Mo2Si [P-3m1]; DFT-r2SCAN; formation energy 0.0 eV/atom
Au10ZnAg [C2/m]; BEEF-vdW; volume 18 Å³/atom
Cs2Cd2SSe2 [C2/m], -1% isotropic strain within the (100) plane; DFT-PBEsol; energy relative to the unstrained cell 0.814 meV/atom; mean in-plane stress, positive in tension -0.407 GPa
WSTe [F-43m]; DFT-r2SCAN; volume 23 Å³/atom
Hg2SnGeAs2P2 [C2]; DFT-r2SCAN; mean distance from P to its 4 nearest neighbours 2.509 Å; mean distance from As to its 4 nearest neighbours 2.590 Å
HfMoGe [Pnma], +0.5% axial strain in the [010] direction; SevenNet-l3i5 (machine-learned potential); energy relative to the unstrained cell 0.088 meV/atom; uniaxial stress, positive in tension 0.322 GPa
TaPt2SSe5 [P3m1], +1.6% isotropic strain within the (0001) plane; rVV10 (remark: without LO-TO splitting); highest zone-center phonon 295 cm-1
Rb5NaC2O6F2 [Pm]; DFT-HSE06; calculated band gap 4.7 eV
α-O [C2/m], under 6 GPa; HSE06+D3; change in volume -33.18 %
Cr3Mo2WB6 [C2], in the unit cell of Ta3Mo2WB6; DFT-r2SCAN; density of states within about 0.4 eV of the Fermi level 0.679 states/eV per atom
Zr2N [I41/amd], +4.5% isotropic strain within the (001) plane; HSEsol; lowest optical phonon at the zone centre (negative if imaginary) 167.7 cm⁻¹
CaBi2SO3 [Cm]; DFT (LDA) (remark: doubtful: the cell and its end members may not have kept one structure); energy of mixing from CaBi2O4 and CaBi2S4 in the C2/m structure 56.59 meV/atom
Lu2ZnIn [P4/mmm]; DFT (LDA); density of states within about 0.4 eV of the Fermi level 0.636 states/eV per atom
wurtzite CdS [P63mc], -1% axial strain in the [11-20] direction; DFT-r2SCAN; mean transverse strain 0.362 %
Cu2HgCl3I [P1]; DFT-PBEsol; shear modulus (Hill average) 7.61 GPa; Young's modulus (Hill average) 20.42 GPa; highest zone-centre vibration of the computed cell 247.9 cm⁻¹; Poisson's ratio (Hill average) 0.342; longitudinal speed of sound in a polycrystal 2.476 km/s; transverse speed of sound in a polycrystal 1.212 km/s
HgPtCl6 [C2/m], +3% axial strain in the [001] direction; vdW-DF; energy relative to the unstrained cell 1.726 meV/atom; uniaxial stress, positive in tension 0.661 GPa